Calculated properties

LDA predicts that K2MoF5 in P4/mmm (remark: not the ground state; doubtful) has a mean electron mass of 2.61 electron masses.